Calculations on P at the Ru(0001)/TiN(001) coincidence interface (on the most open Ru position, 1 solute per 1.01 nm², 16:11 surface-cell ratio, 4.3° in-plane rotation, TiN under 3.1% and -0.2% strain) with r2SCAN (remark: not checked against measurements; an idealized interface, with no sites tried inside the TiN) yield a dopant or impurity segregation energy, bulk Ru substitutional site as zero (negative if trapped) of -0.48 eV.
With r2SCAN+rVV10, we obtain for isolated Mn(ads) on biaxially strained Pt(111) (ε = −1.5%, compressive) a nearest-neighbour distance to Pt at the saddle point for the most facile hop of 2.44 angstrom, an adatom height at the transition state of the easiest hop, relative to the clean surface's outermost atom of 1.95 angstrom, a Bader charge at the transition state for the most favourable hop of 0.94 e and an absolute Hirshfeld spin moment of the adatom at the saddle point of the easiest hop of 4.63 μB.
With PBEsol on HSE06 geometries, we obtain for the N<sub>O</sub>–Hf<sub>Si</sub> center in quartz (silicon(IV) oxide) (#154) (charge +2, spin 1/2, about C1 symmetry, nucleus: Si with 4 O at 1.58 to 1.74 Å, 2.74 Å from the atom with the most spin) a Voronoi spin population of the atom of 0.004 electrons.
Calculations on the O<sub>P</sub>–Mg<sub>Ga</sub> center in zinc-blende gallium monophosphide (charge 0, C3v symmetry, local vibrational mode: the highest of 2, shared by the defect's Mg and O) with r2SCAN (remark: the cell may be too small; may lie within the host's longitudinal optical band) yield a mode kinetic energy fraction on the defect O of 0.53, a mode kinetic energy fraction on the defect Mg of 0.18 and a vibration angle of the defect's O atom from a ⟨111⟩ direction of 0 degrees.
With RPBE on rescaled r2SCAN geometries, we obtain for a freestanding 1.91-nm-thick (10-10)-oriented thin film of rhenium (#194) (16 atomic planes, top and bottom Re-terminated and truncated 0.80 Å above the next plane, [0001] transport at 300 K) (remark: not checked against measurements) a ballistic Landauer conductance per width of 25.8 G₀/nm, a ballistic conductance per unit cross-sectional area of 1.04 ×10¹⁵ S/m², a conductance per unit cross section relative to bulk in the ballistic limit of 0.694 and a σ/σ<sub>bulk</sub> (same constant τ) of 0.483.
With r2SCAN+rVV10, we obtain for the reaction Si-O + CH3OH → Si-OCH3 + H-O of one molecule with one Si-O bond in amorphous La2Si2O7 (at one 1.62 Å bond picked for a low transition state, with the attacked Si bonded to 4 O, and the leaving O to 1 Si and 2 La at angles of 85° and 125° to the bond) (remark: this method missed its lab check on reaction energies; a learned potential made the glass; other bonds change too; the search is unsure in glasses with a metal) a Gibbs free energy of reaction at 25 °C with each gas at 1 bar of -0.05 eV, a Gibbs free energy of reaction at 400 °C with each gas at 1 bar of 0.67 eV and a Gibbs free energy of reaction at 900 °C with each gas at 1 bar of 1.58 eV.
With r2SCAN on HSE06 geometries, we obtain for Rh<sub>Hf</sub> in monoclinic hafnium dioxide (charge +2, spin 3/2, about C1 symmetry, nucleus: O with 3 Hf at 2.16 to 2.21 Å, 2.85 Å from the atom with the most spin) (remark: a lower, rearranged state exists; in a test radical the isotropic part was over 25% off the all-electron value) a ¹⁷O Fermi contact term of -28.3 MHz and an anisotropic ¹⁷O hyperfine coupling constant b (A∥ = a + 2b) of -34.8 MHz.
Calculations on an extra Rh atom in amorphous GeO2 (charge -1, Fermi level at mid-gap, mean over cells' lowest sites) with DD-PBE0 on r2SCAN geometries (remark: not checked against measurements; a learned potential made the glass) yield a dissolution energy with respect to a free Rh atom of 0.35 eV.
With r2SCAN+rVV10 on rescaled rev-vdW-DF2 geometries, we obtain for F diffusion into the Si-terminated ZrSi<sub>2</sub>(021) surface (axes c < a < b, weakest-bound atom of a 9.8 F atoms/nm² adlayer (6 per cell), others kept on the surface, from its most stable surface site to its most stable site within 2.58 Å below the surface) (remark: not checked against measurements; a whole plane shifted sideways, so it may depend on the slab's size; the saddle leads to a state with another adatom moved) an overall barrier height excluding zero-point energy of 4.25 eV.
With HSE06, we obtain for F on O's site next to Y on Hf's site in HfSiO4 (I41/amd) (in its lowest form at each charge) (remark: the supercell may bias an open shell's anisotropy; a charge isn't stable at this strain; not checked against measurements) a thermodynamic transition level ε(+1/0) relative to the valence band maximum under -2% biaxial strain in the (001) plane of -0.048 eV.
With r2SCAN with half a core hole, we obtain for an O atom (neighbours Ga at 2.04 Å (which has 6 O), In at 2.12 Å (5 O), In at 2.19 Å (6 O), In at 2.26 Å (7 O)) in amorphous In-Ga-O with In:Ga = 2:1 (no defects, quench #2, broadening = 1 eV, energy calibrated to expt. ZnO peak) (remark: not checked against measurements; a learned potential made the glass) an O K-edge XAS peak cross-section (1st of 3 peaks) of 1.27 Mb, an O K-edge XAS peak cross-section (peak 2 of 3) of 0.91 Mb and an O K-edge XANES peak cross-section (peak 3 of 3) of 0.94 Mb.
Calculations on Pd on Zr's site in monoclinic ZrO2 (P21/c) (net spin 1 μB at charge -3 and 0 μB at charge -4) with r2SCAN (remark: it has rearranged away from the named sites; a lower electronic state was found; the host also self-traps holes; such energies were too low in their lab check) yield a vertical emission energy for radiative capture of a hole by the defect in charge state -4 of 1.95 eV.
With DD-r2SCAN, we obtain for the Si<sub>In</sub>–Ga<sub>In</sub> center in bixbyite indium sesquioxide (#206) (charge-state-specific ground-state geometry) (remark: not checked against measurements) a relaxation volume for q = +1, E<sub>F</sub> at the VBM of -16.7 Å3, a relaxation volume in charge state +1 with the Fermi level at the conduction band minimum of -11.0 Å3, a lowest (most negative or least positive) strain derivative of the formation energy among defect orientations, (001) biaxial tension, charge state +1, Fermi level at the valence band maximum of 113 meV/%, a max. slope of formation energy vs. (001) biaxial tensile strain across orientational variants of the defect, q = +1, E<sub>F</sub> = VBM of 245 meV/%, a lowest slope of formation energy vs. tensile strain among defect orientations, uniaxial stress along [110], charge +1, Fermi level at the valence band maximum of -33 meV/% and an upper limit over orientations of the formation energy vs. tensile strain slope, uniaxial stress along [110], charge +1, Fermi energy at the valence band edge of 111 meV/%.
With PBE0-D3(BJ)//ωB97X-D3(BJ), we obtain for the gas-phase ligand exchange Nb((CH3)3CN)(N(CH3)2)3 + BCl3 → Nb((CH3)3CN)(N(CH3)2)2Cl + BCl2N(CH3)2 (remark: not checked against measurements) an enthalpy of reaction at 298 K of -166.6 kJ mol⁻¹.
With PBEsol ΔSCF on r2SCAN geometries, we obtain for the V<sub>P</sub>–C<sub>P</sub> center in zinc-blende indium monophosphide (#216) (charge +2, atom: C with 4 In at 2.17 to 2.27 Å, part of the defect) (remark: such values missed their lab check; one k-point can split like atoms by about 0.3 eV) a C 1s XPS chemical shift vs. C on the P site (q = -1) of 0.78 eV.
With PBEsol ΔSCF on HSE06 geometries, we obtain for an O atom (bonded to 3 Al at 1.78 to 1.83 Å; 2.6 Å from the defect's centre; 2.3 Å into the amorphous Al2O3 from the interface) at an O vacancy (charge 0; at the interface) in a stack of o-Hf<sub>0.5</sub>Zr<sub>0.5</sub>O<sub>2</sub>(100) on a-Al<sub>2</sub>O<sub>3</sub> (remark: atoms' shifts narrowly missed their lab check; one small model of the interface; the alloy is an ordered stand-in; includes this model's interface dipole) an O 1s binding-energy shift relative to the defect-free orthorhombic Hf<sub>0.5</sub>Zr<sub>0.5</sub>O<sub>2</sub> mean line of 0.51 eV, an O 1s initial-state shift relative to the mean line in orthorhombic-phase Hf<sub>0.5</sub>Zr<sub>0.5</sub>O<sub>2</sub> without the defect of -0.28 eV and an O 1s ΔBE, final-state part (ref. mean line inside defect-free o-Hf<sub>0.5</sub>Zr<sub>0.5</sub>O<sub>2</sub>) of 0.79 eV.
Calculations on the etch step (*Ge)2(*GeH)Ge(OCH3) + HF(g) → (*Ge)2GeF(OCH3) + *GeH2 (HF breaking the Ge-Ge dimer bond) on Ge(100)-2×1 with the dangling bond of every dimer atom saturated by one H (computational cell spanning 1.28 nm² in the surface plane) with r2SCAN+rVV10 (remark: this method missed its lab check on barriers) yield a forward barrier from the adsorbed state of 1.53 eV, an E(TS) − E(separated reactants) of 0.92 eV and an E<sub>a</sub>,rev of 1.51 eV.
With optB88-vdW//rev-vdW-DF2, we obtain for the reaction Ni(CH2CHCH2)(Cp)* → Ni(cyclo[CCHCHCHCH])(CH2CHCH2)* + H* on Al/Ni-terminated NiAl(110) precovered with 10.7 H per nm² (0.94 nm² of surface per periodic cell) (remark: the same calculation in rev-vdW-DF2 missed its lab check on clean surfaces' barriers) a barrier height from the adsorbed reactant to the transition state of 1.13 eV, an apparent activation barrier, referenced to the gas-phase reactant of 0.46 eV and a ΔΔE_TS (covered − clean, each vs. gas phase) of 0.26 eV.
With ωB97M-V/C-PCM//B3LYP-D4, we obtain for rupture of the Si-N bond between Si(NH<sub>2</sub>)<sub>2</sub> and NH in ring Si(NH<sub>2</sub>)<sub>2</sub>NH(SiH<sub>2</sub>NH) (cluster model of silicon nitride) by HF with H<sub>3</sub>O⁺ in water (associative route in 1 M pre-associated etchant with 3 extra explicit solvent waters) (remark: this method missed its lab check; ωB97M-V's Si-N barriers are far below those from measured etch rates) an overall free-energy barrier ΔG‡ (25 °C, largest climb from the reactants or any earlier minimum, even an off-pathway one) of 17.6 kJ mol⁻¹.
Calculations on ZrBr<sub>3</sub> on Al-terminated D0₂₃-ZrAl<sub>3</sub>(110) with RPBE//rev-vdW-DF2 (remark: the same calculation in rev-vdW-DF2 missed its lab check) yield an adsorption energy, with more negative values meaning stronger binding of -1.92 eV and a formation energy relative to Zr(s), HBr(g) and H<sub>2</sub>(g) of -4.88 eV.
With r2SCAN, we obtain for an O atom (bonded to 1 In and 3 Zn; 3.43 Å from the defect) at two interstitial H from a split H2 (charge 0; as one H on metal and a hydroxyl; the metals nearest to either H are Zn at 1.7 Å, Zn at 1.8 Å, Ga at 2.3 Å, Zn at 2.5 Å and In at 2.7 Å) in amorphous In-Ga-Zn-O (In:Ga:Zn = 1:3:6) (remark: not checked against measurements; a learned potential made the glass; with the core hole its sign may differ) a ΔE<sub>B</sub>(O 1s, initial state) with respect to the pristine-film O average of -0.09 eV and an O 1s binding energy shift in the initial-state approximation, relative to the same atom without the defect of -0.01 eV.
Calculations on Mo substituting for Si at the coincidence interface of Si-terminated CoSi2(111) with two sheets of graphene (one solute atom per 1.10 nm², matched at 3:7 surface cells, rotated by 10.9°, graphene strained by 0.1% and 0.1%) with rev-vdW-DF2 (remark: the same calculation in r2SCAN missed its lab check; an idealized interface, with no sites tried inside the graphene) yield a change in ideal work of separation per segregant atom, Rice-Wang thermodynamic model, segregant on the CoSi<sub>2</sub> fracture surface (negative if embrittling) of 0.02 eV.
With r2SCAN with semicore states, we obtain for a Ga atom (bonded to 4 O at 1.80 to 1.90 Å) in amorphous Ga-Zn-O with Ga:Zn = 1:1 (non-defective cell, melt-quench realization 5) (remark: such values missed their lab check; a learned potential made the glass) a ⁷¹Ga quadrupolar coupling constant C_Q of 17.5 MHz.
Calculations on Hf<sub>Mg</sub> in B1 magnesium monoxide (charge 0, spin 1, about C2h symmetry, nucleus: Mg with 6 O at 2.10 to 2.18 Å, 2.95 Å from the atom with the most spin, mean of 2 alike) with HSE06 (remark: the isotropic part lacks core polarization) yield a ²⁵Mg Fermi contact term a<sub>iso</sub> of -2.54 MHz and an axial component b of the ²⁵Mg hyperfine tensor (A<sub>∥</sub> = A<sub>iso</sub> + 2b) of -0.37 MHz.
Calculations on Mn on Ga's site next to Sc on Ga's site in wurtzite GaN (P63mc) (charge +2, spin 1, about Cs symmetry, nucleus: Ga with 4 N at 1.92 to 2.04 Å, 3.18 Å from the atom with the most spin, mean of 2 alike) with r2SCAN on HSE06 geometries yield a ⁶⁹Ga quadrupolar coupling constant C<sub>Q</sub> of 30.2 MHz and a Voronoi spin population of the atom of 0.009 electrons.
Calculations on CH<sub>3</sub>CH<sub>2</sub>O adsorbed on a (111) iridium surface already carrying 3.1 acetylacetonate groups per square nanometer (1.61 nm² cell, acac: acetylacetonate) with RPBE//rev-vdW-DF2 (remark: the same calculation in rev-vdW-DF2 missed its lab check on clean surfaces; the layer has a lower arrangement that the search missed; the search may have missed a lower arrangement of the layer) yield a ΔE<sub>form</sub> with CH<sub>4</sub>, H<sub>2</sub>O and H<sub>2</sub> gases as the energy reference of 3.74 eV.
With optB88-vdW//rev-vdW-DF2, we obtain for the reaction CH3N(CH3)CH2CH* → N(CH3)2* + CH2CH* on Ni/Si-terminated NiSi(010) (axes b < a < c) (remark: not checked against measurements) a ΔE<sub>r</sub> (each adsorbed species calculated separately) of -0.39 eV.
With harmonic transition-state theory on optB88-vdW//rev-vdW-DF2, we obtain for the reaction Ni(CH<sub>2</sub>CHCH<sub>2</sub>)<sub>2</sub>* → Ni(CH<sub>2</sub>CHCH<sub>2</sub>)(CH<sub>2</sub>CHCH)* + H* on Si-terminated NiSi<sub>2</sub>(111) precovered with 7.8 H per nm² (1.15 nm² of surface per periodic cell) (remark: the same calculation in rev-vdW-DF2 missed its lab check on clean surfaces' barriers; the barrier may be too high, as the path starts above the reactants' lowest state; the layer rearranges into a higher form than its reference, and a lower one may exist; may be too fast, as any rise to the separated fragments isn't counted) a log10 of the reactive sticking coefficient at 300 °C, neglecting site blocking by the layer of -8.0.
Calculations on gaseous Hf(NMe2)3(NSi2H6) (name: tris(dimethylamido)(disilylamido)hafnium) with ωB97M-V//ωB97X-D3(BJ) (remark: not checked against measurements; the ion is at best metastable) yield an EA_adiab of -0.32 eV and a vertical photodetachment energy of the anion of 0.90 eV.
With RPBE molecular dynamics, we obtain for one impact of a neutral 25 eV Kr atom on Si(100)-2×1 fully covered by Cl-Si-Si-Cl dimers (incident along the surface normal, aim point 0.1 Å from the topmost Si, trajectory 0.75 Å from Cl (1.9 Å above the top) and 0.10 Å from a top Si, T = 0 K) (remark: not checked against measurements; one trajectory, not a mean) a maximum depth d<sub>max</sub> of Kr below the topmost host atom (negative above it) of -0.37 angstrom and a largest recoil energy over all atoms of the slab of 13.39 eV.
Calculations on the etch step (*N)2(*NH)SiF + HCl(g) + NH3(g) → (*N)2SiClF···*NH2 + NH3(g) (HCl adding across the Si-N back bond (to *NH), with NH3 as the proton's relay) on β-Si3N4(0001) with 6.0 NH2 and 6.0 NH per nm² (1.50 nm² cell) with HSE06-D3(BJ)//r2SCAN+rVV10 (remark: r2SCAN+rVV10 missed its lab check on barriers; a higher saddle may lie on the way; a proton is already shared or passed in the adsorbed state; the saddle covers only a later part of the step) yield a forward barrier from the adsorbed state of 2.97 eV.
With r2SCAN, we obtain for an In atom (bonded to 5 O; 3.78 Å from the defect) at an O vacancy (charge +2; the missing O was bonded to 1 In and 3 Zn; nearest metals Zn at 1.8 Å, Zn at 2.0 Å, In at 2.7 Å, Zn at 2.7 Å and In at 3.3 Å) in amorphous In-Zn-O with In:Zn = 2:1 (remark: such values missed their lab check, which had only other elements; a learned potential made the glass) a ¹¹⁵In quadrupolar coupling constant C_Q of -301 MHz and an asymmetry η<sub>Q</sub> of the quadrupole coupling tensor of 0.38.